DFT results

orthorhombic TiMnAs (space group Pnma) by r²SCAN => n(Ti 3d) per atom summed over filled states 3.0, DOS-weighted average of E − E_F over occupied Ti 3d states -2.21 eV, n(Mn 3d) per atom summed over filled states 5.8, DOS-weighted average of E − E_F over occupied Mn 3d states -2.40 eV, n(As 4s) per atom summed over filled states 1.5, DOS-weighted average of E − E_F over occupied As 4s states -12.61 eV
monoclinic AcSCl (space group P2₁/c) by r²SCAN+rVV10 => n(Ac 6d) per atom summed over filled states 1.7, n(Ac 5f) per atom summed over filled states 0.4, centroid of the occupied Ac 5f PDOS (E_VBM = 0) -1.92 eV, n(S 3p) per atom summed over filled states 4.6, centroid of the occupied S 3p PDOS (E_VBM = 0) -1.11 eV, n(Cl 3p) per atom summed over filled states 5.4
monoclinic tricalcium orthophosphate (space group P2₁/c) by r²SCAN => n(P 3p) per atom summed over filled states 1.0, centroid of the occupied P 3p PDOS (E_VBM = 0) -4.50 eV, n(O 2p) per atom summed over filled states 5.2, centroid of the occupied O 2p PDOS (E_VBM = 0) -2.21 eV
tetragonal LaIr₂Al₉ (space group I4₁/amd) by r²SCAN => n(Al 3p) per atom summed over filled states 2.1, DOS-weighted average of E − E_F over occupied Al 3p states -4.35 eV
triclinic Ag₂BiS₃ (space group P1̄) by r²SCAN => n(Ag 4d) per atom summed over filled states 9.7, DOS-weighted average of E − E_F over occupied Ag 4d states -3.68 eV, n(Bi 6s) per atom summed over filled states 1.9, DOS-weighted average of E − E_F over occupied Bi 6s states -10.50 eV, n(Bi 6p) per atom summed over filled states 2.2, n(S 3p) per atom summed over filled states 4.7
monoclinic Na₂CdUCl₈ (space group P2/m) by r²SCAN+U => n(Cd 4d) per atom summed over filled states 10, centroid of the occupied Cd 4d PDOS (E_VBM = 0) -7.34 eV, n(U 6d) per atom summed over filled states 2.1, n(U 5f) per atom summed over filled states 2.7, centroid of the occupied U 5f PDOS (E_VBM = 0) -0.76 eV, n(Cl 3p) per atom summed over filled states 5.5
FeRhIrAl (space group F-43m) by r²SCAN => n(Fe 3d) per atom summed over filled states 6.4, DOS-weighted average of E − E_F over occupied Fe 3d states -4.42 eV, n(Rh 4d) per atom summed over filled states 8.4, DOS-weighted average of E − E_F over occupied Rh 4d states -3.58 eV, n(Ir 5d) per atom summed over filled states 8.2, DOS-weighted average of E − E_F over occupied Ir 5d states -3.81 eV
rhombohedral Hf₄CN₃ (space group R3̄m) by r²SCAN => n(Hf 5d) per atom summed over filled states 2.5, DOS-weighted average of E − E_F over occupied Hf 5d states -4.64 eV, n(C 2p) per atom summed over filled states 3.4, DOS-weighted average of E − E_F over occupied C 2p states -3.94 eV, n(N 2p) per atom summed over filled states 4.1, DOS-weighted average of E − E_F over occupied N 2p states -5.72 eV
Sc6Ir5Sn (space group Immm) by r²SCAN => n(Sc 3d) per atom summed over filled states 1.9, DOS-weighted average of E − E_F over occupied Sc 3d states -3.01 eV, n(Ir 5d) per atom summed over filled states 8.1, DOS-weighted average of E − E_F over occupied Ir 5d states -3.15 eV, n(Sn 5s) per atom summed over filled states 1.4, DOS-weighted average of E − E_F over occupied Sn 5s states -8.54 eV
La3MgC (space group Pm-3m) by r²SCAN => n(La 5d) per atom summed over filled states 2.2, DOS-weighted average of E − E_F over occupied La 5d states -1.20 eV, n(La 4f) per atom summed over filled states 0.2, DOS-weighted average of E − E_F over occupied La 4f states -1.06 eV, n(C 2p) per atom summed over filled states 3.1, DOS-weighted average of E − E_F over occupied C 2p states -1.62 eV
tetragonal Pt₂AuGa (space group P4/mmm) by r²SCAN => n(Ga 4p) per atom summed over filled states 2.2, DOS-weighted average of E − E_F over occupied Ga 4p states -5.30 eV
orthorhombic Ba₂GaSi₃ (space group Fmmm) by r²SCAN => n(Ba 5p) per atom summed over filled states 6.0, DOS-weighted average of E − E_F over occupied Ba 5p states -13.81 eV, n(Ga 4s) per atom summed over filled states 1.1, DOS-weighted average of E − E_F over occupied Ga 4s states -7.60 eV, n(Ga 4p) per atom summed over filled states 2.7, DOS-weighted average of E − E_F over occupied Ga 4p states -3.37 eV